DFT results

1. interstitial O near the interface of amorphous HfO2 on monolayer WSe2, 6.8 Å into the amorphous HfO2 from interface 2, bonded to 3 Hf at charge 0, bonded to 3 Hf at charge -2: r2SCAN+rVV10 (remark: one site in one model; one charge is only metastable; the defect moves or rebonds away from this site; its depth differs with its charge; the same calculation in HSE06 missed its lab check) ε(0/-2) − E_VBM (monolayer WSe2) -1.16 eV